Calculated properties

[r²SCAN] BaCoSi2 (Cmcm), no spin: E_form = -0.20 eV per atom